First-principles data

Calculations on cleavage fracture on (11-20) planes in Ni2Al3 in P-3m1 (D5_13-type, Ni/Al termination on both fracture surfaces, cut across a 2.00 Å interplanar gap) with DFT-r2SCAN yield an unrelaxed E_sep (opening δ = 0.15 Å) of 0.119 J/m^2, an unrelaxed E_sep (opening δ = 0.3 Å) of 0.399 J/m^2, an unrelaxed E_sep (opening δ = 0.45 Å) of 0.760 J/m^2, an unrelaxed E_sep (opening δ = 0.55 Å) of 1.021 J/m^2, an unrelaxed E_sep (opening δ = 0.6 Å) of 1.152 J/m^2 and an unrelaxed E_sep (opening δ = 0.8 Å) of 1.664 J/m^2. With DFT-r2SCAN, we obtain for cleavage along a (10-10) plane doped with S at N sites in AlN in P6_3mc (wurtzite, 1.62 S atoms/nm² (1 per 4 primitive surface cells), charge-neutral supercell, cleaved across an interlayer spacing of 1.79 Å, both faces terminated by Al and N) a rigid separation energy in the large-separation limit of 5.058 J/m^2. With DFT-r2SCAN, we obtain for cleavage through a sheet of Mo on Ru sites in the (0001) plane of Ru in P63/mmc (3.95 Mo per nm² or 1 per 4 primitive cells of the plane, neutral cell, cut between atomic planes 2.13 Å apart) an unrelaxed E_sep (opening δ = 0.25 Å) of 0.472 J/m^2, an unrelaxed E_sep (opening δ = 0.45 Å) of 1.199 J/m^2, an unrelaxed E_sep (opening δ = 0.54 Å) of 1.552 J/m^2, an unrelaxed E_sep (opening δ = 0.65 Å) of 1.982 J/m^2, an unrelaxed E_sep (opening δ = 0.9 Å) of 2.904 J/m^2 and an unrelaxed E_sep (opening δ = 1.4 Å) of 4.314 J/m^2. With DFT-r2SCAN, we obtain for cleavage on the (11-20) plane of Zn in P63/mmc (cut between atomic planes 1.30 Å apart) an unrelaxed E_sep (opening δ = 0.15 Å) of 0.078 J/m^2, an unrelaxed E_sep (opening δ = 0.3 Å) of 0.259 J/m^2, an unrelaxed E_sep (opening δ = 0.45 Å) of 0.490 J/m^2, an unrelaxed E_sep (opening δ = 0.56 Å) of 0.672 J/m^2, an unrelaxed E_sep (opening δ = 0.6 Å) of 0.739 J/m^2 and an unrelaxed E_sep (opening δ = 0.8 Å) of 1.060 J/m^2.